{"compound": "monoclinic AlLi5S4", "space_group": "P2_1/m, #11", "method": "DFT (r2SCAN)", "modulus of elasticity in shear [GPa]": 17.9, "modulus of elasticity [GPa]": 46.3, "Poisson ratio": 0.29, "density ρ [g/cc]": 1.89, "K [GPa]": 36.3, "elastic anisotropy (universal index)": 2.7}
{"compound": "tetragonal Ga3In4ZnSr2", "space_group": "P-4m2, #115", "method": "DFT (r2SCAN)", "volume [Å³/atom]": 25}
{"compound": "tetragonal HfMn2S4", "space_group": "P4_122, #91", "method": "hybrid DFT (HSE06)", "computed minimum direct energy gap [eV]": 1.70, "computed Eg^SOC [eV]": 1.39}
{"compound": "orthorhombic Pt4Sc2Si3", "space_group": "Cmce, #64", "method": "DFT (r2SCAN)", "nearest-neighbour bond length d(Pt–Si) [Å]": 2.43, "nearest-neighbour bond length d(Sc–Pt) [Å]": 2.90}